Calculated properties

At the hybrid DFT (HSE06) level, TiVC (space group P21/m) shows a DOS near EF (about ±0.2 eV) of 0.494 states/eV per atom.
At the DFT (PBEsol) level, Mo1 Nb1 Ti4 (space group P3m1) shows a volume per atom of 16.2 Å3/atom.
According to DFT (PBEsol), Cd1 In6 Y3 Zn2 (space group C2/m) (uniaxial [010] strain of +2%, laterally clamped) has a lowest zone-center optical phonon frequency (negative if imaginary) of 43.30 cm⁻¹.
At the PET-OMat-S (machine-learned potential) level, Au1 N1 Ni1 Sr2 (space group P4/mmm) shows an incompressibility of 65 GPa.
At the DFT (PBEsol) level, Al2 As3 In3 Sb2 (space group R3m) shows a formation energy from the elements of -0.16 eV per atom.
At the DFT-LDA level, L12 TiCo₃ (space group Pm3̄m) (biaxially strained by +1.2% in the (110) plane) shows a net magnetization of 0.57 μ_B/atom.
According to PET-MAD-S 1.6 (machine-learned potential), In2 N3 Sc1 (space group P3m1) (remark: without LO-TO splitting) has an ω_max(Γ) of 611 cm⁻¹.
At the PET-OMAD-S (machine-learned potential) level, Li1 O4 Rb1 W1 (space group I4̄) (-1.2% [001] uniaxial strain) shows a lowest zone-center optical phonon frequency (negative if imaginary) of 70.91 cm⁻¹.
According to r2SCAN0, As1 Au1 Ge1 (space group R3m) (in the unit cell of AuSiAs) has a computed band gap of 1.65 eV.
At the DFT (r2SCAN) level, Pd1 Ta1 Zn2 (space group P4/mmm) shows an ab-plane electron-phonon resistivity at 300 K of 13.35 μΩ-cm, a c-axis electron-phonon resistivity at 300 K of 18.47 μΩ-cm, an electron-phonon coupling strength λ of 0.382 and a mean free path of electrons at 300 K of 9.460 nm.
According to DFT (PBEsol), zinc-blende CdS (space group F-43m) (+1.5% uniaxial strain along [111], other dimensions held) has an elastic strain energy of 1.616 meV/atom and a uniaxial stress (tension positive) of 1.425 GPa.
At the DFT (r2SCAN) level, Se4 W2 Zn1 (space group Fd3̄m) shows a lowest zone-center optical phonon frequency (negative if imaginary) of -279.3 cm⁻¹.
At the BLYP level, In1 Ir1 Mg1 Zr1 (space group F4̄3m) shows a computed band gap of 0.55 eV.
According to r2SCAN+SOC, As1 Ga6 P2 Sb3 (space group P3m1) (+3.6% [0001] uniaxial strain) has a computed band gap of 0.00 eV.
At the DFT (r2SCAN) level, Al2 Ga1 N4 Sc1 (space group R3m) (biaxially strained by +1.5% in the (0001) plane) shows a strain perpendicular to the (0001) plane of -0.670 %.
At the DFT-LDA level, Ga2 Zr1 (space group P6/mmm) (remark: doubtful) shows an avg. Fermi velocity vF of 4.798 10⁵ m/s.